rutile TiO2 with 1 Mg for Ti and 1 O vacancy in 8 formula units (lowest arrangement found, (001) film at +2% biaxial strain, space group P1) was studied in GGA-PBEsol (remark: not checked against measurements), where its strain energy referenced to the fully relaxed, stress-free cell equals 21.0 meV per formula unit and its average in-plane stress (tensile positive) equals 5.1 GPa.
Within r2SCAN+rVV10, the reaction HfCp(NMe2)3 → C11H22HfN3* + H* (by C-H scission; HfCp(NMe2)3 = (cyclopentadienyl)tris(dimethylamido)hafnium) at a full inhibitor layer of benzaldehyde (bound by benzaldehyde → C7H5O* + ½ H2; 2.0 per nm²) on bare W(110) (1.48 nm² cell) (remark: an unconfirmed saddle) is found to have a Bader atomic charge of the W atom taking part in the reaction, at the transition state of 0.14 e, a Bader atomic charge of the C atom taking part in the reaction, at the transition state of 0.47 e and a Bader atomic charge of the H atom taking part in the reaction, at the transition state of -0.30 e.
trigonal Ti3O in P312, #149 (DFT-r2SCAN optimised crystal structure) was studied in LAK, where its G/A (ballistic) across (0001) equals 0.246 ×10¹⁵ S/m², its G/A (ballistic) across (10-10) equals 0.180 ×10¹⁵ S/m², its G/A (ballistic) across (11-20) equals 0.184 ×10¹⁵ S/m² and its G/A (ballistic) across (10-11) equals 0.195 ×10¹⁵ S/m².
A Ga atom (bonded to 4 O; 2.38 Å from the defect) at interstitial H (charge -1; as a hydroxyl; nearest metals Ga at 2.4 Å, In at 2.4 Å, In at 2.7 Å, Ga at 2.9 Å and In at 2.9 Å) in amorphous InGaZnO_x (In/Ga/Zn molar ratio 5/1/3) was studied in LAK on r2SCAN geometries (remark: such values missed their lab check; a learned potential made the glass; the structure isn't a minimum in HSE06; metals trap two of the electrons, and in HSE06 such forms are almost never as stable as charge +1; includes a lasting rearrangement of the glass), where its ⁷¹Ga quadrupolar coupling constant C_Q equals 16.8 MHz.
Within PBE0-D3(BJ)//ωB97X-D3(BJ), gaseous WF4Cl (name: chlorotetrafluorotungsten) (remark: not checked against measurements) is found to have an IP_vert of 9.27 eV, an adiabatic IP of 8.81 eV, an EA (vertical) of 1.70 eV, an adiabatic electron affinity EA_ad of 2.49 eV and a VDE of the anion of 3.11 eV.
Within r2SCAN ΔSCF on r2SCAN+rVV10 geometries, a surface Ir atom (bonded to 9 Ir, and to Br of the adsorbate; level with the adsorbate-free surface's top heavy atom; one of 6 alike) beside reacted Br2 (split into 2 × Br (on Ir)) on clean Ir(111) (adsorbed at a surface density of 0.98 × 10¹⁴ per cm²) (remark: other products may be lower) is found to have an Ir 4f7/2 core-level binding energy relative to EF (calibrated against one experimental peak) of 60.45 eV, a XPS chemical shift of Ir 4f7/2 from the substrate component of -0.36 eV, an Ir 4f7/2 XPS shift due to initial-state effects, measured from the substrate's own peak of -0.33 eV and an Ir 4f7/2 core-level shift from the substrate line (final-state part only) of -0.03 eV.
A Hf atom (in H2HfO2; bonded to 2 O, and to 3 O of the surface) of the adsorbed product of the step O-H* + O-Hf(OH)3* → (O)2Hf(OH)2* + H2O (earlier: HfCl4 binds at O-H and loses Cl as HCl, then H2O replaces the grafted group's Cl with OH, releasing HCl (three times)) on SiO2 (amorphous, 4.1 surface OH per nm²) (adsorbed at a surface density of 0.69 × 10¹⁴ per cm²) was studied in r2SCAN ΔSCF on r2SCAN+rVV10 geometries (remark: not checked against measurements; one small patch, and a learned potential made the glass; the surface is metastable, as it has a lower form; the product may have lower forms; less sure for a transition metal in a compound), where its shift in Hf 4f7/2 core ionisation energy relative to hafnium attached to 4 Cl in HfCl4 gas equals -1.18 eV, its initial-state contribution to the Hf 4f7/2 core-level shift relative to Hf bonded to 4 Cl in gas-phase HfCl4 equals -1.06 eV and its final-state relaxation contribution to the Hf 4f7/2 chemical shift from hafnium bonded to 4 chlorine atoms in the free HfCl4 molecule equals -0.12 eV.
An O atom (bonded to 2 In and 2 Zn; 3.37 Å from the defect) at an O vacancy holding one H (charge +1; as H on metal; the missing O was bonded to 2 In and 1 Zn; nearest metals Zn at 1.9 Å, In at 2.1 Å, In at 2.3 Å, Ga at 3.2 Å and Ga at 3.3 Å) in amorphous InGaZnO4 (cooled at 270 K/ps) was studied in r2SCAN meta-GGA (remark: such values missed their lab check; a learned potential made the glass), where its nuclear quadrupole coupling constant C_Q of ¹⁷O equals 2.93 MHz and its EFG asymmetry parameter η equals 0.71.
Within r2SCAN+rVV10, the (21-30) 180° domain wall in wurtzite InN (IDB*-type boundary kinked every 2½ cells, advancing by displacement of its kinks, biaxially strained by +4% in the plane normal to the polar axis) (remark: this method missed its lab check; one structure has almost no gap) is found to have a domain-wall expansion (wall-normal) of 6 pm.
A pair made of a substitutional Bi dopant and N at an interstitial site in diamond cubic silicon in Fd-3m, #227 (charge +2, Cs symmetry, local vibrational mode: the 3rd highest of 3, mostly of atoms other than the defect's N) was studied in r2SCAN meta-GGA, where its Δω_harm (¹⁴N → ¹⁵N at the defect N) equals -0.5 cm^-1.
Within ωB97X-D3(BJ), gaseous OF2⁻ (doublet, much stretched, anion of: oxygen difluoride) is found to have a net Hirshfeld charge on the O atom of -0.23 e, a lowest net atomic charge on F from Hirshfeld population analysis of -0.58 e, a highest net charge on an individual fluorine atom from Hirshfeld population analysis of -0.19 e, a net Hirshfeld spin population at the O site of 0.60, a lowest Hirshfeld atomic spin density among the F atoms of 0.04 and a highest fluorine atomic spin population (Hirshfeld) of 0.36.
Within r2SCAN meta-GGA, polar orthorhombic (Pca21) ZrO2 with La on 3.12% of the cation sites, Al on 3.12% of the cation sites and compensating vacancies on 1.56% of the O sites (stress-free, one quasi-random Zr30LaAlO63 cell, lowest unconstrained path found for polarization reversal in 32 formula units) (remark: not checked against measurements) is found to have a ferroelectric switching energy barrier of 18.2 meV per formula unit.
A Ga atom occupying a Nb lattice site in B-niobium pentoxide in C2/c, #15 was studied in HSE06 hybrid DFT (remark: a charge may not be stable), where its full width at half maximum of the emission band at 300 K for electron capture at charge -1 equals 0.81 eV.
An O atom (bonded to 1 In, 1 Ga and 1 Zn; 3.66 Å from the defect) at interstitial H (charge +1; as a hydroxyl; nearest metals Ga at 2.4 Å, In at 2.7 Å, In at 2.7 Å, Ga at 3.0 Å and Zn at 3.3 Å) in amorphous In-Ga-Zn oxide (In:Ga:Zn = 1:3:2) was studied in r2SCAN meta-GGA (remark: not checked against measurements; a learned potential made the glass; without the cell's charged background, about 0.2 eV higher per unit of positive charge; with the core hole its sign may differ), where its initial-state O 1s core-level shift (CLS) from the mean O binding energy in the defect-free film equals -0.29 eV and its change in the atom's initial-state O 1s binding energy on introducing the defect equals 0.15 eV.
Within HSE06 hybrid DFT, interstitial C in Ta3N5 in Cmcm (remark: a lower state may be missing; this method missed its lab check) is found to have a (4+/2+) defect level above the top of the valence band of 1.84 eV, a (4+/2+) defect level below the bottom of the conduction band of 0.43 eV, a (2+/2−) defect level above the top of the valence band of 1.89 eV and a (2+/2−) defect level below the bottom of the conduction band of 0.38 eV.
Within DD-PBE0 on HSE06 geometries, a pair made of a C atom occupying a Si lattice site and H at an interstitial site in zinc-blende SiGe (an ordered alloy, charge 0, spin 1/2, about C3v symmetry, nucleus: Ge with 4 Si at 2.39 to 2.40 Å, 7.54 Å from the atom with the most spin, mean of 3 alike) (remark: the isotropic part lacks core polarization) is found to have an isotropic component of the germanium-73 hyperfine tensor of -3.54 MHz and an anisotropic ⁷³Ge hyperfine coupling constant b (A∥ = a + 2b) of -0.31 MHz.
Antisite disorder in Al3Hf in I4/mmm (D022 structure, long-range order parameter 0.75, where 1 is ordered and 0 random) was studied in r2SCAN on PBEsol geometries, where its g(EF), electronic density of states per atom at the Fermi level equals 0.40 states/(eV atom) and its excess energy per atom over the defect-free crystal equals 0.129 eV atom⁻¹.
Within r2SCAN meta-GGA, a Ge atom occupying a Zr lattice site in monoclinic zirconia (net magnetization 1 μB (q = -1), 0 μB (q = -2)) (remark: one charge is never the lowest (negative U); such energies were too low in their lab check) is found to have a photon energy of vertical emission on electron capture at charge -1, if radiative of 0.34 eV and a vertical optical ionization energy, electron to the conduction band, initial charge state -2 of 2.37 eV.
Within a mean-field microkinetic model on r2SCAN+rVV10//rev-vdW-DF2 (worse than guessing on published processes), the thermal ALD cycle Rh(CH2CHCH2)3 / purge / NH3 / purge for Rh on Rh(211) (doses: 10 Pa for 2 s then 100 Pa for 10 s, with 5 s purges) (remark: this model missed its lab check; every site acts as a step edge in the model; the precursor already loosens a ligand as it lands; the model has no sink for the precursor's carbon, so any that stays limits growth; the slab's lower magnetic state isn't used) is found to have a lowest deposition temperature within the ALD window, scanned from 50 to 400 °C of 400 °C.
A P atom occupying a Si lattice site in fluorite-type nickel disilicide was studied in RPBE (remark: not checked against measurements), where its relaxation volume ΔV_rel equals 1.4 Å3, its slope of the defect formation energy versus biaxial strain in the (001) plane (tensile positive) equals -7 meV/% and its slope of defect formation energy vs. axial tensile strain, uniaxial stress in the [100] direction equals -2 meV/%.
a 6-atom Pt cluster on Co(0001) (unreacted with the surface) was studied in RPBE (remark: the same calculation in r2SCAN+rVV10 missed its lab check; a larger cell may hold a lower, longer shape), where its energy of the heaped or upright form less the flat-lying form equals 1.30 eV.
An O atom (bonded to C and Si, and to Mo of the surface) of intact adsorbed SiMe3(OMe) on Mo(110), with half a layer of O in threefold hollows (2×1) (coverage 0.89 per nm²) was studied in r2SCAN ΔSCF on r2SCAN+rVV10 geometries (remark: its lab check passed, but had no case like this; at best metastable, as a reacted form is lower), where its O 1s core-level binding energy relative to EF (calibrated against one experimental peak) equals 532.60 eV.
Ti on Hf's site (3.3 Å into the monoclinic HfO2(010) from the electrode's outer plane; nearest its centre are Ti at 0.0 Å, O at 1.8 Å and O at 1.8 Å) in a stack of monoclinic HfO2(010) between TiN(001) electrodes was studied in PBEsol on r2SCAN geometries (remark: atoms' shifts narrowly missed their lab check; one small model of the interface; the stack has a lower, rebuilt form; includes a wider rearrangement of the stack), where its defect-induced Hf 4f XPS binding energy shift in the initial-state approximation for the one atom of the higher-valued of 2 types located 3.6 Å from the center of the defect equals 0.17 eV, its defect-induced initial-state Hf 4f core-level shift for one atom 3.7 Å from the defect center equals 0.43 eV, its defect-induced ΔEB(O 1s) (initial state, one atom 3.7 Å from the defect center, lower of 2 distinct values there) equals -0.09 eV and its defect-induced O 1s XPS binding energy shift in the initial-state approximation for the one atom of the higher-valued of 2 types located 3.7 Å from the center of the defect equals -0.03 eV.
An O vacancy in monoclinic HZO in Pc, #7 (2Hf+2Zr-coordinated O site (mean 2.19 Å), net spin polarization 0 μB in the 0 charge state and 1 μB in the -1 charge state, 0 state taken in its metastable configuration) was studied in HISS (remark: such barriers missed their lab check, and real ones can be far lower), where its classical electron capture barrier at charge 0 from the configuration coordinate diagram equals 0.01 eV and its activation barrier for capture of an electron at charge 0, Marcus model equals 0.01 eV.